{"compound": "Ga2In6Sr", "space_group": "P4/mmm, tetragonal", "method": "DFT-r2SCAN", "density of states at the Fermi energy [per eV per atom]": 0.43}
{"compound": "Ag3Cl3F2", "space_group": "Cm, monoclinic", "method": "DFT-r2SCAN", "calculated smallest valence-to-conduction band separation at the same k-point [eV]": 0.20}
{"compound": "FeTeSe", "space_group": "P2/m, monoclinic", "method": "DFT-r2SCAN", "volume scaling exponent of the magnetic moment": 0.55, "B [GPa]": 43.9}
{"compound": "OsCl2F3", "space_group": "P-1", "method": "r²SCAN+rVV10", "shortest Os–F distance [Å]": 1.85, "shortest Os–Cl distance [Å]": 2.18}
{"compound": "Tl2Cu2AuBr6", "space_group": "P-1", "method": "r²SCAN+rVV10", "electron DOS effective mass [m_0]": 5.6, "effective DOS N_c (T = 300 K) [per cm³]": 3.3e+20, "energy separation to the next conduction band of the same spin [eV]": 1.46, "effective mass of a hole (m*_h) [m_0]": 3.9, "density-of-states mass m_d* for holes [m_0]": 4.2, "effective valence band density of states (300 K) [per cm³]": 2.2e+20}
{"compound": "Ga3Rh5", "space_group": "Cmmm, orthorhombic", "method": "DFT-r2SCAN", "Rh 4d projected DOS at the Fermi level (states/eV per Rh atom)": 0.74, "Ga 4s projected DOS at the Fermi level (states/eV per Ga atom)": 0.047, "Ga 4p projected DOS at the Fermi level (states/eV per Ga atom)": 0.13}
{"compound": "GdNa9Si4S12", "space_group": "C2, monoclinic", "method": "DFT-HSE06", "calculated E_g [eV]": 3.4}
{"compound": "AlNi2Ac3O9", "space_group": "P-3m1, trigonal", "method": "r²SCAN+U", "Ni atomic magnetic moment μ(Ni) [μ_B]": 1.22}
{"compound": "diindium trisulfide", "space_group": "Cm, monoclinic", "method": "r²SCAN+rVV10", "conduction-band effective mass [m_0]": 0.42}
{"compound": "CuVSb", "space_group": "P4/nmm, tetragonal", "method": "DFT-r2SCAN", "reflectivity (450 nm) [%]": 49, "reflectivity (550 nm) [%]": 47, "reflectivity (633 nm) [%]": 48, "reflectivity (650 nm) [%]": 49}
{"compound": "HfSbTe", "space_group": "Immm", "method": "r²SCAN+rVV10", "unscreened Drude ħω_p [eV]": 1.59, "smallest principal Drude plasma energy ħω_p [eV]": 0.93, "lowest plasmon energy [eV]": 18.40, "solar absorptance at zero transmittance [%]": 52, "daylight transmission at 10 nm thickness [%]": 28, "spectral extent of optical hyperbolicity [eV]": 0.00}
{"compound": "Ir3Hf2Y", "space_group": "P4/mmm, tetragonal", "method": "DFT-r2SCAN", "volume-normalized absorption cross section of a small nanosphere in water (400–700 nm) [μm²/μm³]": 16, "volume-normalized absorption cross section of a small nanosphere in water (700–1350 nm) [μm²/μm³]": 4.9}
{"compound": "In3Ag12Cu", "space_group": "P4/mmm, tetragonal", "method": "DFT-r2SCAN", "(ρλ)_max (worst transport axis) [×10⁻¹⁶ Ω m²]": 12.4}
{"compound": "SnIn3Mg4Ba2", "space_group": "P-4m2, tetragonal", "method": "DFT-r2SCAN", "unscreened Drude ħω_p [eV]": 4.02, "smallest principal Drude plasma energy ħω_p [eV]": 2.76, "lowest plasmon energy [eV]": 10.48, "plasmonic figure of merit −ε′/ε″ at 633 nm": 0.07, "solar absorptance at zero transmittance [%]": 41, "daylight transmission at 10 nm thickness [%]": 28}
{"compound": "In3MgSc2", "space_group": "Cmmm, orthorhombic", "method": "DFT-r2SCAN", "interband part of Im ε(ω) at a photon energy of 3 eV": 14, "interband part of Im ε(ω) at a photon energy of 5 eV": 8.8}
{"compound": "ZnMnIrO6", "space_group": "P-31c", "method": "r²SCAN+U", "K/μ": 2.24, "longitudinal elastic wave velocity (v_l) [km/s]": 5.85, "transverse speed of sound [km/s]": 3.09, "mean sound speed [km/s]": 3.46, "Debye temperature T_D [K]": 471, "minimal lattice thermal conductivity (k_min) [W/mK]": 1.4}